DFT results

According to r2SCAN meta-GGA, diffusion of the pair of substitutional Ag and a vacancy on Si sites along the (114)[1-10] symmetric tilt grain boundary in C11b WSi2 (remark: not checked against measurements; may be too low, as the bulk's cell is small) has a migration barrier in the easiest direction minus the bulk's, plus the segregation energy of -2.95 eV.